Task: estimate the GGA-PBE result for F replacing O (FO) in Ba₃BAsO₃ (P6₃/mmc, no. 194) (5.56% F).
Answer: a 5.566 Å, c-axis lattice parameter 13.97 Å, average distance from the dopant site to its nearest neighbor 1.500 Å and relative change in volume per atom 0.132 %